Computed values

crystal & case & theory & remark & migration barrier over 10 Å from the lowest-energy site [eV] \\
\hline
single Zn impurity atom in a borosilicate glass of composition four B to 15 Si & 0 charge state, average over supercells & r²SCAN+rVV10 on r²SCAN geometries & not checked against measurements; the glass is a bond-switching model & 0.96 \\
added Ru atom in a-GeSe$_2$ & 0 charge state, average over supercells & r2SCAN & not checked against measurements; a learned potential made the glass; a saddle is unconfirmed; the guest binds to a flaw of the glass in some cells; an electronic state is unsure; a lower path may be missing & 3.20 \\
Al dissolved interstitially in low-k organosilicate glass (SiCOH) with two CH3 groups for every three Si & +1 charge state, average over supercells & HSE06 on r²SCAN geometries & not checked against measurements; the glass is a bond-switching model; charge or spin leaves the guest in some cells; a lower path may be missing & 3.57 \\
an extra Zn atom in amorphous CaMgSi2O6 & charge +2, mean over cells & PBEsol on r²SCAN geometries & not checked against measurements; a learned potential made the glass & 1.78 \\
added Li atom in a-MgAl$_2$O$_4$ & +1 charge state, average over supercells & PBEsol on r²SCAN geometries & not checked against measurements; a learned potential made the glass & 1.50 \\
an extra Ga atom in hydrogenated amorphous silicon nitride (SiN:H) with 20% H & charge +1, mean over cells & HSE06 on r²SCAN geometries & not checked against measurements; the glass is a bond-switching model; a lower path may be missing; the guest binds to a flaw of the glass in some cells & 2.21 \\
added Na atom in a-Si$_4$O$_5$N$_2$ & +1 charge state, average over supercells & PBEsol on r²SCAN geometries & not checked against measurements; a learned potential made the glass & 0.88 \\
Cu_i in a-C:H with 36 at.% H & 0 charge state, average over supercells & r²SCAN+rVV10 on r²SCAN geometries & not checked against measurements; the glass is a bond-switching model & 1.92 \\
an extra Ba atom in amorphous SiO2 & charge +2, mean over cells & PBEsol on r²SCAN geometries & not checked against measurements; a learned potential made the glass; a lower path may be missing & 1.31 \\
added Ru atom in a-Ta$_2$O$_5$ & 0 charge state, average over supercells & DD-PBE0 on r²SCAN geometries & not checked against measurements; a learned potential made the glass & 2.21 \\
added Mo atom in a-TiO$_2$ & +3 charge state, average over supercells & PBEsol on r²SCAN geometries & not checked against measurements; a learned potential made the glass; a lower path may be missing; charge or spin leaves the guest in some cells; an electronic state is unsure & 2.88 \\
added La atom in a-SiCN:H (H content 39 at.%) & +1 charge state, average over supercells & r²SCAN+rVV10 on r²SCAN geometries & not checked against measurements; the glass is a bond-switching model; a lower path may be missing & 4.14 \\
an extra Cu atom in amorphous SiOₓ with x = 1.5 & charge 0, mean over cells & r2SCAN & not checked against measurements; the glass is a bond-switching model & 1.13 \\
one excess K atom in amorphous Si-rich silicon nitride (SiN) hydrogenated to 13 at.% H & +1 charge state, average over supercells & r2SCAN & not checked against measurements; the glass is a bond-switching model; a lower path may be missing & 5.93 \\
added La atom in a-AlN & +1 charge state, average over supercells & HSE06 on r²SCAN geometries & not checked against measurements; a learned potential made the glass; a lower path may be missing & 4.83 \\
added Al atom in a-Zr$_2$Al$_2$O$_7$ & +3 charge state, average over supercells & r²SCAN+rVV10 on r²SCAN geometries & not checked against measurements; a learned potential made the glass & 3.68 \\
an extra Mo atom in hydrogenated amorphous silicon carbonitride (SiCN:H) with 39% H & charge +1, mean over cells & PBEsol on r²SCAN geometries & not checked against measurements; the glass is a bond-switching model; an electronic state is unsure; a saddle is unconfirmed; a lower path may be missing & 2.80 \\
interstitial Ge in a-SiN:H with 20 at.% H & 0 charge state, average over supercells & r2SCAN & not checked against measurements; the glass is a bond-switching model; a lower path may be missing; the guest binds to a flaw of the glass in some cells & 2.93 \\
extra potassium atom in amorphous SiO$_2$ with an OH content of one group per six Si atoms & +1 charge state, average over supercells & DD-PBE0 on r²SCAN geometries & not checked against measurements; the glass is a bond-switching model & 0.89 \\
interstitial Mg atom in phosphosilicate glass with P/Si ratio 1/8 & 0 charge state, average over supercells & r2SCAN & not checked against measurements; the glass is a bond-switching model; a lower path may be missing & 2.97 \\
an extra Ru atom in amorphous Nb2O5 & charge +3, mean over cells & DD-PBE0 on r²SCAN geometries & not checked against measurements; a learned potential made the glass & 2.29 \\
Li_i in a-C:H with 36 at.% H & 0 charge state, average over supercells & DD-PBE0 on r²SCAN geometries & not checked against measurements; the glass is a bond-switching model; charge or spin leaves the guest in some cells & 1.42 \\
added Cd atom in a-SiCN:H (H content 39 at.%) & 0 charge state, average over supercells & r2SCAN & not checked against measurements; the glass is a bond-switching model & 0.95 \\
an extra Cu atom in porous organosilicate glass (SiCOH) with two methyl groups to three Si & charge +1, mean over cells & HSE06 on r²SCAN geometries & not checked against measurements; the glass is a bond-switching model & 0.79 \\